DFT results

| Compound | Symmetry | System | Functional | Computed band gap [eV] |
|---|---|---|---|---|
| monoclinic Nb<sub>2</sub>Te | C2/m, no. 12 | (001) slab, 9.5 Å film | DFT-PBEsol | 0.00 |
| orthorhombic La<sub>4</sub>PtNi<sub>3</sub> | Pmm2, no. 25 | - | DFT-r2SCAN | 0.00 |